{"formula": "Cd4Ta3SbO14 (21-31) surface", "sg": "R-3m", "xc": "DFT (r2SCAN)", "remark": "may be polar", "surface energy [J/m²]": 1.48}
{"formula": "RbAlSi", "sg": "Pnma", "case": "spin polarization neglected", "xc": "r2SCAN+rVV10", "density [g/cm³]": 2.51, "cohesive energy [eV/atom]": 3.12}